According to r2SCAN+rVV10, a surface O atom (bonded to 2 Al, and to In of the adsorbate; 0.2 Å below the adsorbate-free surface's top heavy atom) beside reacted InMe3 (split into C2H6In (on O) and CH3 (on Al)) on clean amorphous Al₂O₃ (coverage 0.90 per nm²) (remark: one small patch, and a learned potential made the glass; other products may be lower) has a length of the shortest oxygen–aluminum bond of 1.70 angstrom, a distance from O to its farthest bonded Al neighbor of 1.87 angstrom and an O(surface)-In(adsorbate) bond distance of 2.22 angstrom.